harmonic transition-state theory on r²SCAN+rVV10//rev-vdW-DF2 gives the reaction Ru(chd)(CO)3* → Ru(chd)(CO)2* + CO* on Ru(0001) (chd: 1,3-cyclohexadiene) (remark: the same calculation in rev-vdW-DF2 missed its lab check on barriers) a base-10 logarithm of the forward reaction rate constant in s⁻¹ at 200 °C of 10.7, a base-10 logarithm of the forward reaction rate constant in s⁻¹ at 300 °C of 11.2, a base-10 logarithm of the forward reaction rate constant in s⁻¹ at 400 °C of 11.5, a common logarithm of the rate constant of the back reaction in s⁻¹ per site, at 300 °C and unit coverages of 5.3 and a common logarithm of the reaction probability per molecule striking the surface from the gas at 300 °C of 0.0.
r²SCAN+rVV10 gives the band of the antisymmetric N-C stretch of CH3 bonded to N (mixed with the skeletal bend at Al bonded to four N; one mode per cell) at the reacting site after the step SiMe3(NMe2) → SiMe3* + NMe2* on bare AlN(10-10) (cell area 0.9 nm²) (remark: the product may have lower forms) an average bond length for the stretching mode of 1.446 Å, a longitudinal interatomic force constant (Cartesian IFC) of the bond of 20.6 eV/Å² and a contrib. of named motion to band of 59 %.
r²SCAN predicts that the Σ5 (310)[001] symmetric tilt coincidence-site-lattice boundary in CsCl-type NiAl with Mo occupying the Al site (area per solute atom of 0.78 nm²) (remark: not checked against measurements; the host has moments that may be an artifact) has a change in ideal work of separation per segregant atom, Rice-Wang thermodynamic model, segregant remaining at its as-fractured site (negative if embrittling) of 0.24 eV, a W_sep(segregated) − W_sep(clean), as-cleaved solute position of 0.05 J m-2 and an energy to transfer the solute from a substitutional site in bulk NiAl to the free-surface site where cleavage leaves it of -0.21 eV.
rev-vdW-DF2 gives the band of the bend of CH bonded to two C (mixed with the C-C stretch of CH bonded to two C; the highest in wavenumber of 6 such; one mode per cell) at the reacting site after the step O-H* + SiPh(OMe)3 → O-SiPh(OMe)2* + MeOH on a-SiO2 surface at a coverage of 4.1 OH/nm² (cell area 1.5 nm²) (remark: not checked against measurements; one small patch, and a learned potential made the glass; the product may have lower forms) an integrated IR absorption intensity per cell, polarised along the surface normal of 0.1 km/mol.